Computed values

According to PET-MAD-S 1.6 (machine-learned potential), triclinic Cu2In2STe2Se in P1 has a bulk modulus K of 55 GPa.
According to r2SCAN+D3(BJ)+SOC, rhombohedral TiSnPtS6 in R3 (P = 8 GPa) has an average volume per atom of 17.9 Å^3/atom.